First-principles data

crystal	space group	case	functional	remark	specific surface energy [J/m²]
Rb3O4F(100) surface	I4/mmm	thickness t = 10.1 Å	SevenNet-0 (machine-learned potential)	-	0.3
ZrTi4Co(110) surface	P4/mmm	thickness t = 4.2 Å	EAM (force field)	-	1.5
ordered In0.5Al0.5Sb(100) surface	P-4m2	thickness t = 15.7 Å	HSE06	-	0.5
NbIr2Cu(100) surface	I4/mmm	thickness t = 7.9 Å	PBEsol	-	3.0
gadolinium niobate(001) surface	P2/c	thickness t = 10.6 Å	PBEsol	-	1.0
germanium dioxide(100) surface	Pnma	thickness t = 9.7 Å	PBEsol+D3	doubtful: it includes the strain energy of another functional's geometry	1.3
Ag7Cu2	R-3	(10-11) surface, 8.3 Å film	EAM (force field)	-	1.1
hexagonal gadolinium oxide(11-20) surface	P-3m1	thickness t = 7.4 Å	r2SCAN	doubtful: it includes the strain energy of another functional's geometry	1.4